We ran DD-PBE0 on HSE06 geometries on a H interstitial in rutile titania [P4₂/mnm, tetragonal] (charge 0, spin 1/2, about C1 symmetry, nucleus: Ti with 6 O at 1.97 to 2.12 Å, with the most spin) (remark: hardly checked against measurements for such a metal; much of the isotropic part may be the PAW potential's error; the orbital term is left out, and may be large) and found that its isotropic HFCC of titanium-47 is 25.1 MHz.